{"compound": "Pt5InP", "space_group": "P4/mmm", "system": "-0.5% biaxial strain in the (110) plane", "method": "GGA-PBE", "DOS within ~0.2 eV of EF [states/eV per atom]": 0.188, "strain energy per atom [meV per atom]": 0.978, "direction-averaged in-plane stress σip (positive for tension) [GPa]": -1.924}
{"compound": "ordered Zr₀.₅Hf₀.₅N", "space_group": "P4/mmm", "system": "on the lattice of ZrTiN2", "method": "GGA-PBEsol", "DOS within ~0.2 eV of EF [states/eV per atom]": 0.290, "average Fermi velocity [10⁵ m/s]": 10.57}
{"compound": "Zr₂NbWC₄ (zirconium niobium tungsten carbide)", "space_group": "C2/m", "system": "+2.4% uniaxial strain along [100], other dimensions held", "method": "r²SCAN", "DOS within ~0.2 eV of EF [states/eV per atom]": 0.311, "strain energy per atom [meV per atom]": 10.77, "applied uniaxial stress (σ > 0 for tension) [GPa]": 12.23}
{"compound": "NiAl₂ intermetallic", "space_group": "C2/m", "method": "GGA-PBEsol", "DOS within ~0.2 eV of EF [states/eV per atom]": 0.339}
{"compound": "B2 MnPt", "space_group": "Pm-3m", "method": "revTPSS", "remark": "not the ground state", "DOS within ~0.2 eV of EF [states/eV per atom]": 0.524, "average Fermi velocity [10⁵ m/s]": 6.493, "spin polarization around the Fermi energy [%]": -38.08, "largest local magnetic moment (spin contribution) [μ_B]": 3.879, "lab value": "MnPt (tetragonal, P4/mmm): ordered moment = 4.3 μB (for Mn, 290 K)"}
{"compound": "Sr₂PdZnSi₆ (strontium palladium zinc silicide)", "space_group": "Cm", "system": "at 10 GPa", "method": "revPBE", "DOS within ~0.2 eV of EF [states/eV per atom]": 0.223}
{"compound": "Ti₂TaAl₃ intermetallic", "space_group": "P4/mmm", "method": "GGA-PBEsol", "DOS within ~0.2 eV of EF [states/eV per atom]": 0.725}
{"compound": "Sc4IrPtGa2", "space_group": "R-3m", "system": "+0.8% biaxial strain in the (0001) plane", "method": "GGA-PBEsol", "DOS within ~0.2 eV of EF [states/eV per atom]": 0.492, "strain energy per atom [meV per atom]": 1.333, "direction-averaged in-plane stress σip (positive for tension) [GPa]": 1.747}
{"compound": "Cu3Au-type ScIr₃", "method": "revPBE", "DOS within ~0.2 eV of EF [states/eV per atom]": 1.053, "average Fermi velocity [10⁵ m/s]": 3.982}
{"compound": "GaAlNSb", "space_group": "P3m1", "system": "on the lattice of GaAlNAs", "method": "GGA-PBEsol", "DOS within ~0.2 eV of EF [states/eV per atom]": 0.307, "average Fermi velocity [10⁵ m/s]": 5.440}
{"compound": "Sc2MnO3S", "space_group": "P-6m2", "method": "GGA-PBEsol", "DOS within ~0.2 eV of EF [states/eV per atom]": 0.260, "spin polarization around the Fermi energy [%]": -60.38}
{"compound": "fcc titanium", "method": "GGA-PBE", "DOS within ~0.2 eV of EF [states/eV per atom]": 1.720, "average Fermi velocity [10⁵ m/s]": 3.376, "VRH shear modulus G [GPa]": 36.90, "Young's modulus (Voigt–Reuss–Hill average) [GPa]": 99.50, "elastic stiffness coefficient c11 [GPa]": 133.9, "elastic stiffness coefficient c12 [GPa]": 96.87, "lab value": "Ti (P63/mmc): shear modulus = 43 GPa (approximate); Ti (hcp, P63/mmc): Young's modulus = 116 GPa (293 K)"}